Simulation summary

At the r2SCAN+D3(BJ) level, SbBiTeSe₂ in #8 shows an electron band mass of 0.16 m0. At the rVV10 level, TiZrSe₄ in #10 (biaxially strained by +3% in the (100) plane, cell otherwise fixed) shows a mean distance to the closest neighbouring atom of 2.651 Å, a shortest bond length from Zr to its first coordination sphere of 2.730 Å and a maximum first-shell bond length around zirconium of 2.734 Å. At the r²SCAN level, Nb5Si in Cmmm (on the lattice of Nb5Ga) (remark: without LO-TO splitting) shows a highest Γ-point phonon frequency of 276 cm⁻¹. According to HSE, GaIn₃As₃Sb in #6 has a calculated energy gap of 0.00 eV. According to PET-OMat-S (machine-learned potential), PtNiTa₃ in #42 has a frequency of the highest optical mode at Γ in the computed cell of 196.4 cm⁻¹ and an E_mix (ref. Ta₃Ni₂ and Ta₃Pt₂, both I4/mmm) of -11.66 meV/atom. At the MACE-MPA-0 (machine-learned potential) level, SnGaKS₄ in #82 (remark: without LO-TO splitting) shows a highest Γ-point phonon frequency of 351 cm⁻¹. At the vdW-DF-C09 level, Ca2Ni3Au in R-3m shows a volume per atom of 16.2 Å3/atom. According to PET-OMat-S (machine-learned potential), fluorite-type Al₂Cu has a frequency of the highest optical mode at Γ in the computed cell of 315.9 cm⁻¹. According to SevenNet-0+D3(BJ) (machine-learned potential), SnAlKO₄ in #82 has a lowest zone-centre optic mode frequency (negative when imaginary) of 91.01 cm⁻¹. According to mBEEF, SnCuTe₂ in #166 has a DOS within ~0.2 eV of EF of 0.357 states/eV per atom and a mean Fermi velocity ⟨vF⟩ of 7.930 10⁵ m/s. At the GGA-PBEsol level, Al₄C₂SSe in #82 (+5.4% shear, axes [100] and [001]) shows a total energy per atom referenced to zero strain of 12.99 meV/atom and a shear stress σs of 4.890 GPa. At the vdW-DF2 level, Si₂STe₃ in #8 shows a volume per atom of 37.3 Å3/atom. According to HISS, Zn₁₀AuPd in #12 has a volume per atom of 14.5 Å3/atom. According to r2SCAN+D4, AlIn₃P₄ in #121 has an average high-frequency dielectric constant of 8.874 and a long-wavelength index of refraction (isotropic average) of 2.979. According to r²SCAN, Be2Zn3S4Se in I-4m2 has an E_form of -1.01 eV/atom. At the DFT-LDA level, ZnHgS₂ in #156 shows a single-crystal elastic constant C13 of 54.04 GPa, a single-crystal elastic constant C33 of 142.1 GPa, a single-crystal elastic constant C44 of 21.05 GPa, a ν (Hill average) of 0.354, a longitudinal sound velocity vl (polycrystalline) of 4.038 km/s and a polycrystalline shear wave velocity of 1.922 km/s.